- Cu₂Ag₈Mn [C2/m, monoclinic]: r²SCAN mean distance from the Ag site to its 12 nearest neighbours 2.845 Å